First-principles data

one-shot HSE06 on r²SCAN+rVV10 orbitals and geometries run on free-standing (101) slab of polar orthorhombic (Pca21) Hf0.5Zr0.5O2 with 10 cation layers, polar axis c, Hf and Zr in alternate planes, bare (remark: not checked against measurements) finished: total energy of the corresponding bulk phase relative to the bulk m-phase (P21/c) = 66.1 meV per cation
PBEsol on r²SCAN+rVV10 geometries run on free-standing HfO2 slab (parent phase: tetragonal P42/nmc, orientation: (112), cation layers: 8), indexed on a 3.6 × 3.6 × 5.2 Å cell, with 1 × (O replaced by 2 F) on each face per 36 Å² cell (remark: not checked against measurements) finished: total energy of the corresponding bulk phase relative to the bulk m-phase (P21/c) = 134.8 meV per cation
LDA on r²SCAN+rVV10 geometries run on a free-standing (111) film of 5 cation layers cut from cubic (Fm-3m) ZrO2, with 4 H2O taken up on each face per 45 Å² cell (remark: not checked against measurements) finished: total energy of the corresponding bulk phase relative to the bulk m-phase (P21/c) = 94.9 meV per cation